DFT results

We ran r2SCAN on a neutral O vacancy (VO) in tetragonal Ti2Sn3O10 in #113 and found that its total magnetic moment difference (cell with one vacancy minus perfect cell) is 0.00 μB. We ran r2SCAN on a neutral Mo vacancy in Zn2Mo3O8 in P63mc and found that its total magnetic moment difference (cell with one vacancy minus perfect cell) is 0.00 μB. We ran r2SCAN on a neutral Mg vacancy (VMg) in orthorhombic Mg2AsN3 in #36 and found that its total magnetic moment difference (cell with one vacancy minus perfect cell) is 0.00 μB. When a neutral Se vacancy in HgCd3Se4 in P-43m is calculated with r²SCAN+rVV10, the total magnetic moment difference (cell with one vacancy minus perfect cell) is 0.00 μB. When a neutral Cu vacancy (VCu) in trigonal CaCu2S2 in #164 is calculated with r2SCAN, the total magnetic moment difference (cell with one vacancy minus perfect cell) is 0.00 μB. We ran r2SCAN on a neutral Ba vacancy in BaPd2In in Pmmn and found that its total magnetic moment difference (cell with one vacancy minus perfect cell) is 0.00 μB. We ran r2SCAN on a neutral O vacancy (VO) in ilmenite-type MnSnO3 and found that its total magnetic moment difference (cell with one vacancy minus perfect cell) is 0.00 μB. When a neutral Se vacancy (VSe) in orthorhombic Dy3GaSe2 in #71 is calculated with r2SCAN (remark: 4f moments left out), the total magnetic moment difference (cell with one vacancy minus perfect cell) is 0.00 μB. When a neutral Bi vacancy (VBi) in monoclinic BiSb3S6 in #11 is calculated with r²SCAN+rVV10, the total magnetic moment difference (cell with one vacancy minus perfect cell) is 0.00 μB. When a neutral Mg vacancy (VMg) in ilmenite-type MgMnO3 is calculated with r²SCAN+U, the total magnetic moment difference (cell with one vacancy minus perfect cell) is -2 μB. When a neutral S vacancy (VS) in orthorhombic Sc6SiS4 in #63 is calculated with r2SCAN, the total magnetic moment difference (cell with one vacancy minus perfect cell) is 0.00 μB. When a neutral Zn vacancy (VZn) in tetragonal KLiZnTe2 in #119 is calculated with r2SCAN, the total magnetic moment difference (cell with one vacancy minus perfect cell) is 0.00 μB. We ran r²SCAN+U on a neutral vanadium vacancy (Vac_V) in orthorhombic Y3VO6 in #36 and found that its total magnetic moment difference (cell with one vacancy minus perfect cell) is -5 μB. When a neutral Ga vacancy (VGa) in orthorhombic GaO in #61 is calculated with r2SCAN, the total magnetic moment difference (cell with one vacancy minus perfect cell) is 0.00 μB. When a neutral Na vacancy (VNa) in monoclinic Rb2NaAu2 in #15 is calculated with r2SCAN, the total magnetic moment difference (cell with one vacancy minus perfect cell) is 0.00 μB. When a neutral Ni vacancy in NdNi2In in Pmma is calculated with r2SCAN (remark: 4f moments left out), the total magnetic moment difference (cell with one vacancy minus perfect cell) is 0.00 μB. We ran r²SCAN+rVV10 on a neutral Se vacancy in ZrAsSe in Immm and found that its total magnetic moment difference (cell with one vacancy minus perfect cell) is 0.00 μB. We ran r²SCAN+rVV10 on a neutral Te vacancy (VTe) in kesterite-type Cu2ZnGeTe4 and found that its total magnetic moment difference (cell with one vacancy minus perfect cell) is 0.00 μB. We ran r²SCAN+U on a neutral O vacancy (VO) in rhombohedral Mg2MnWO6 in #146 and found that its total magnetic moment difference (cell with one vacancy minus perfect cell) is 0.00 μB. We ran r²SCAN+rVV10 on a neutral S vacancy in PbBi4S7 in Cm and found that its total magnetic moment difference (cell with one vacancy minus perfect cell) is 0.00 μB. When a neutral Si vacancy in HoGeSi in Cmcm is calculated with r2SCAN (remark: 4f moments left out), the total magnetic moment difference (cell with one vacancy minus perfect cell) is 0.00 μB. When a neutral Se vacancy (VSe) in rhombohedral HgIn2Se3 in #160 is calculated with r²SCAN+rVV10, the total magnetic moment difference (cell with one vacancy minus perfect cell) is 0.00 μB. When a neutral Te vacancy (VTe) in rhombohedral ScInTe2 in #166 is calculated with r²SCAN+rVV10, the total magnetic moment difference (cell with one vacancy minus perfect cell) is 0.00 μB. We ran r²SCAN+rVV10 on a neutral Se vacancy in Pt3Ge4IrSe4 in P1 and found that its total magnetic moment difference (cell with one vacancy minus perfect cell) is 0.00 μB. We ran r2SCAN on a neutral Se vacancy (VSe) in rhombohedral Pb3CdSe4 in #166 and found that its total magnetic moment difference (cell with one vacancy minus perfect cell) is 0.00 μB. We ran r2SCAN on a neutral Cu vacancy (VCu) in orthorhombic CuAsSe in #60 and found that its total magnetic moment difference (cell with one vacancy minus perfect cell) is 0.00 μB. When a neutral Ba vacancy (VBa) in tetragonal BaPdGe3 in #107 is calculated with r²SCAN+rVV10, the total magnetic moment difference (cell with one vacancy minus perfect cell) is 0.00 μB. We ran r2SCAN on a neutral Sn vacancy (VSn) in orthorhombic HfSnO4 in #65 and found that its total magnetic moment difference (cell with one vacancy minus perfect cell) is 2 μB.